1. α-quartz SiO2, tin at the silicon position complexed with nitrogen at the oxygen position, charge 0, spin 1/2, about C1 symmetry, nucleus: O with 2 Si at 1.61 Å, 3.01 Å from the atom with the most spin: r2SCAN on HSE06 geometries (remark: in a test radical the isotropic part was over 25% off the all-electron value) isotropic ¹⁷O hyperfine coupling a -2.76 MHz, axial ¹⁷O hyperfine coupling b (A∥ = a + 2b) -1.27 MHz